Calculated properties

anatase TiO2 in No. 141, Cr_Ti center, spin magnetic moments of 2 and 3 μB in charge states 0 and -1, respectively by DD-r2SCAN (remark: such values missed their lab check) → E(q = 0, Req of q = -1) − E(q = 0, Req of q = 0) 1.04 eV, Huang-Rhys parameter for charge state 0, from the relaxed geometry of charge state -1 18, effective phonon energy ħΩ in charge state 0, along the 0/-1 configuration coordinate 52 meV, E(q = -1, Req of q = 0) − E(q = -1, Req of q = -1) 1.16 eV, Huang-Rhys parameter for charge state -1, from the relaxed geometry of charge state 0 21, effective phonon energy ħΩ in charge state -1, along the 0/-1 configuration coordinate 49 meV
sphalerite ZnSe, H_i center, spin magnetic moments of 1 and 0 μB in charge states 0 and -1, respectively by HISS (remark: one charge is never the lowest (negative U); such values missed their lab check) → E(q = 0, Req of q = -1) − E(q = 0, Req of q = 0) 1.03 eV, E(q = -1, Req of q = 0) − E(q = -1, Req of q = -1) 1.12 eV